Computed values

Task: estimate the r²SCAN+rVV10 shifted to the HSE06 gap result for C11H9AgCl4N2O2 (P2_1).
Answer: threshold energy for direct absorption of 1 per micrometer 3.53 eV, computed absorption threshold measured from the band-gap energy 0.00 eV, threshold energy for direct absorption of 10 per micrometer 4.64 eV, α_direct at λ = 589 nm 0.00 per μm and ideal PCE at 0.5 μm absorber thickness (direct transitions only) 0.7 %

Task: estimate the r²SCAN shifted to the HSE06 gap result for NaAg2RhF6 (R-3).
Answer: threshold energy for direct absorption of 1 per micrometer 4.35 eV, computed absorption threshold measured from the band-gap energy 0.57 eV, threshold energy for direct absorption of 10 per micrometer 5.25 eV, α_direct at λ = 589 nm 0.00 per μm and ideal PCE at 0.5 μm absorber thickness (direct transitions only) 0.0 %

Q: What does r²SCAN+U shifted to the HSE06 gap give for KNiAsO4 (R-3)?
A: The threshold energy for direct absorption of 1 per micrometer is 5.36 eV, the computed absorption threshold measured from the band-gap energy is 0.55 eV, the threshold energy for direct absorption of 10 per micrometer is 5.61 eV, the α_direct at λ = 589 nm is 0.00 per μm and the ideal PCE at 0.5 μm absorber thickness (direct transitions only) is 0.0 %.

Q: What does r²SCAN shifted to the HSE06 gap give for BaCaF4 (I41/amd)?
A: The threshold energy for direct absorption of 1 per micrometer is 9.04 eV, the computed absorption threshold measured from the band-gap energy is 0.30 eV, the threshold energy for direct absorption of 10 per micrometer is 9.58 eV, the α_direct at λ = 589 nm is 0.00 per μm and the ideal PCE at 0.5 μm absorber thickness (direct transitions only) is 0.0 %.

Q: What does r²SCAN+rVV10 shifted to the HSE06 gap give for C7H7BO3 (Cc)?
A: The threshold energy for direct absorption of 1 per micrometer is 3.74 eV, the computed absorption threshold measured from the band-gap energy is 0.03 eV, the threshold energy for direct absorption of 10 per micrometer is 3.84 eV, the α_direct at λ = 589 nm is 0.00 per μm and the ideal PCE at 0.5 μm absorber thickness (direct transitions only) is 0.4 %.

Q: What does r²SCAN shifted to the HSE06 gap give for CaAlB3O7 (Cmme)?
A: The threshold energy for direct absorption of 1 per micrometer is 7.50 eV, the computed absorption threshold measured from the band-gap energy is 0.25 eV, the threshold energy for direct absorption of 10 per micrometer is 9.41 eV, the α_direct at λ = 589 nm is 0.00 per μm and the ideal PCE at 0.5 μm absorber thickness (direct transitions only) is 0.0 %.

Task: estimate the r²SCAN+U shifted to the HSE06 gap result for CaLa2CoO6 (P-1).
Answer: threshold energy for direct absorption of 1 per micrometer 3.25 eV, computed absorption threshold measured from the band-gap energy 0.21 eV, threshold energy for direct absorption of 10 per micrometer 3.59 eV, α_direct at λ = 589 nm 0.00 per μm and ideal PCE at 0.5 μm absorber thickness (direct transitions only) 2.4 %

Task: estimate the r²SCAN shifted to the HSE06 gap result for CuTiF6 (C2/c).
Answer: threshold energy for direct absorption of 1 per micrometer 4.69 eV, computed absorption threshold measured from the band-gap energy 0.09 eV, threshold energy for direct absorption of 10 per micrometer 4.70 eV, α_direct at λ = 589 nm 0.00 per μm and ideal PCE at 0.5 μm absorber thickness (direct transitions only) 0.0 %

Q: What does r²SCAN shifted to the HSE06 gap give for RbK2HoV2O8 (P-3m1) (remark: 4f levels left out)?
A: The threshold energy for direct absorption of 1 per micrometer is 5.10 eV, the computed absorption threshold measured from the band-gap energy is 0.13 eV, the threshold energy for direct absorption of 10 per micrometer is 5.39 eV, the α_direct at λ = 589 nm is 0.00 per μm and the ideal PCE at 0.5 μm absorber thickness (direct transitions only) is 0.0 %.

Task: estimate the r²SCAN shifted to the HSE06 gap result for NaCdPO4 (Pnma).
Answer: threshold energy for direct absorption of 1 per micrometer 5.96 eV, computed absorption threshold measured from the band-gap energy 1.06 eV, threshold energy for direct absorption of 10 per micrometer 6.68 eV, α_direct at λ = 589 nm 0.00 per μm and ideal PCE at 0.5 μm absorber thickness (direct transitions only) 0.0 %

Q: What does r²SCAN+rVV10 shifted to the HSE06 gap give for Cs4Au2HBr (P2/m)?
A: The threshold energy for direct absorption of 1 per micrometer is 2.91 eV, the computed absorption threshold measured from the band-gap energy is 0.04 eV, the threshold energy for direct absorption of 10 per micrometer is 3.89 eV, the α_direct at λ = 589 nm is 0.00 per μm and the ideal PCE at 0.5 μm absorber thickness (direct transitions only) is 5.5 %.

Q: What does r²SCAN+rVV10 shifted to the HSE06 gap give for C8H12Br2Se (C2/c)?
A: The threshold energy for direct absorption of 1 per micrometer is 3.59 eV, the computed absorption threshold measured from the band-gap energy is 0.07 eV, the threshold energy for direct absorption of 10 per micrometer is 4.20 eV, the α_direct at λ = 589 nm is 0.00 per μm and the ideal PCE at 0.5 μm absorber thickness (direct transitions only) is 0.9 %.

Task: estimate the r²SCAN shifted to the HSE06 gap result for ordered BaSr1.5Ca0.5MgSi2O8 (P3m1).
Answer: threshold energy for direct absorption of 1 per micrometer 6.91 eV, computed absorption threshold measured from the band-gap energy 0.27 eV, threshold energy for direct absorption of 10 per micrometer 7.44 eV, α_direct at λ = 589 nm 0.00 per μm and ideal PCE at 0.5 μm absorber thickness (direct transitions only) 0.0 %

Q: What does r²SCAN+rVV10 shifted to the HSE06 gap give for C8H20Cl4CuN2O4 (P2_1/c)?
A: The threshold energy for direct absorption of 1 per micrometer is 3.32 eV, the computed absorption threshold measured from the band-gap energy is 0.47 eV, the threshold energy for direct absorption of 10 per micrometer is 3.32 eV, the α_direct at λ = 589 nm is 0.00 per μm and the ideal PCE at 0.5 μm absorber thickness (direct transitions only) is 1.8 %.

Q: What does r²SCAN+rVV10 shifted to the HSE06 gap give for TlInPaCl6 (P-31c)?
A: The threshold energy for direct absorption of 1 per micrometer is 4.69 eV, the computed absorption threshold measured from the band-gap energy is 1.31 eV, the threshold energy for direct absorption of 10 per micrometer is 5.58 eV, the α_direct at λ = 589 nm is 0.00 per μm and the ideal PCE at 0.5 μm absorber thickness (direct transitions only) is 0.2 %.

Q: What does r²SCAN+rVV10 shifted to the HSE06 gap give for K3Na2InBr6 (C2/m)?
A: The threshold energy for direct absorption of 1 per micrometer is 3.85 eV, the computed absorption threshold measured from the band-gap energy is 0.03 eV, the threshold energy for direct absorption of 10 per micrometer is 4.23 eV, the α_direct at λ = 589 nm is 0.00 per μm and the ideal PCE at 0.5 μm absorber thickness (direct transitions only) is 0.2 %.